First-principles data

Calculations on PdAuGa2 in P21/m with DFT (r2SCAN) yield a magnitude of the Au quadrupole coupling constant of 84.7 MHz and a max. NQR freq. (Au) of 46.3 MHz. Calculations on NiCu in Pmmn, No. 59 with DFT (r2SCAN) yield a bandwidth of hyperbolic dispersion of 0.00 eV.